| Compound | Space group | Functional | Result |
|---|---|---|---|
| Au2SnTe3 | C2/m | r2SCAN+rVV10 | electronic density of states at the Fermi level N(EF) 0.44 per eV per atom |
| Sr6ZnNb2O12 | C2/m | r2SCAN | average QTAIM atomic volume of Sr 16.9 Å^3; average QTAIM atomic volume of Zn 8.2 Å^3; average QTAIM atomic volume of Nb 8.6 Å^3; average QTAIM atomic volume of O 14.6 Å^3 |